{"compound": "tetragonal K2MgCl2Br2", "space_group": "No. 139", "method": "PET-OMat-S (machine-learned potential)", "lowest optical phonon at the zone centre (negative if imaginary) [cm⁻¹]": 53.75}
{"compound": "tetragonal V2RhPt", "space_group": "No. 123", "method": "PET-OMat-S (machine-learned potential)", "elastic constant C44 [GPa]": 142.9, "Poisson's ratio (Hill average)": 0.285, "longitudinal speed of sound in a polycrystal [km/s]": 5.621, "transverse speed of sound in a polycrystal [km/s]": 3.085, "elastic Debye temperature [K]": 425.0}
{"compound": "tetragonal K2CdSiSe4", "space_group": "No. 121", "method": "PET-MAD-S 1.6 (machine-learned potential)", "remark": "doubtful: the cell is unstable against strain in DFT", "elastic constant C44 [GPa]": 1.04, "Poisson's ratio (Hill average)": 0.406}
{"compound": "triclinic C8H6N2O2Te4", "space_group": "No. 2", "system": "-3% equibiaxial strain in (010)", "method": "HSEsol", "calculated band gap [eV]": 0.0}
{"compound": "orthorhombic Ti4Pt2Si3Ge", "space_group": "No. 38", "method": "r2SCAN meta-GGA", "formation energy [eV per atom]": -0.9}
{"compound": "hexagonal Mn3ZnGe2", "space_group": "No. 191", "method": "DFT-LDA", "remark": "doubtful", "bulk modulus [GPa]": 164}
{"compound": "triclinic C14H12Cl6Si2", "space_group": "No. 2", "method": "HSE06+D3", "calculated band gap [eV]": 5.2}
{"compound": "hexagonal CaGaPb", "space_group": "No. 194", "method": "OFR2", "formation energy [eV per atom]": -0.5}
{"compound": "cubic Zr2Mn6B", "space_group": "No. 225", "system": "++− spin pattern", "method": "GGA-PBEsol", "lattice constant a [Å]": 7.680, "density [g/cm³]": 7.668, "mean distance to the nearest neighbour [Å]": 2.190}
{"compound": "tetragonal Pd4SnSb", "space_group": "No. 99", "method": "OFR2", "volume [Å³ per atom]": 17}
{"compound": "monoclinic SnBiS", "space_group": "No. 12", "system": "external pressure of 1.5 GPa", "method": "r2SCAN+rVV10", "density of states within about 0.2 eV of the Fermi level [states/eV per atom]": 0.211}
{"compound": "AsSeBr", "space_group": "P3m1", "method": "DFT-LDA", "calculated smallest direct gap [eV]": 1.191}